Calculated properties

HfNbTi2C4 in Pmm2 by DFT (r2SCAN) → V/N 11.0 A^3/atom
ordered ZrNb0.5Ta0.5N2 in Pmm2 by DFT-PBEsol → average DOS within approximately ±0.2 eV of the Fermi level 0.414 states/eV per atom, Voigt–Reuss–Hill shear modulus 166.3 GPa, Hill-averaged Young's modulus 421.7 GPa, VRH Poisson's ratio 0.268, polycrystalline longitudinal sound velocity 7.387 km s⁻¹, v_t (polycrystal) 4.159 km s⁻¹
W6Ge2P in P-62m by DFT-PBEsol → V/N 14.7 A^3/atom
RbTaSI4 in C2 by DFT (r2SCAN) → ε_s 7.8